DFT results

Compound  Space group  System  Method  Remark  Surface energy [J/m²]
(100)-oriented orthorhombic Rb$_2$PtTe$_2$ surface  Immm  film thickness 6.0 Å  r²SCAN+SOC  -  0.7
InGa4As5  Cm  (010) surface, 6.1 Å film  PBEsol  -  0.7
Sc6Sb3AsSe2  C2/m  (010) surface, 5.9 Å film  PET-OMat-S (machine-learned potential)  -  0.9
(110)-oriented tetragonal TaNbWMo surface  P4mm  film thickness 11.3 Å  MACE-MPA-0 (machine-learned potential)  -  2.8
(101)-oriented tetragonal Ca$_4$PtAu surface  P4/mmm  film thickness 16.2 Å  PBEsol  -  0.5
YMn₆Ge₆  P6/mmm, #191  (101̄1) slab, 11.6 Å film  LDA  doubtful: it includes the strain energy of another functional's geometry  2.2
(0001)-oriented hexagonal Ba$_3$CrN$_3$ surface  P6$_3$/m  film thickness 13.5 Å  PBEsol  -  0.6
K2CuCoH6  P-3m1  (11-20) surface, 11.1 Å film  PBEsol  -  0.4
(010)-oriented monoclinic Sc$_3$PTe surface  P2$_1$/m  film thickness 5.8 Å  HISS+SOC  doubtful: it includes the strain energy of another functional's geometry  1.3
(110)-oriented tetragonal Sc$_4$TiIr$_5$ surface  P4/mmm  film thickness 4.4 Å  HSE06  doubtful: it includes the strain energy of another functional's geometry  2.0
(100)-oriented tetragonal Nb$_2$Cu surface  P4/nmm  film thickness 8.1 Å  r²SCAN  -  2.4
Cs2HgF6  Fm-3m  (110) surface, 12.8 Å film  r²SCAN+SOC  doubtful: it includes the strain energy of another functional's geometry  0.1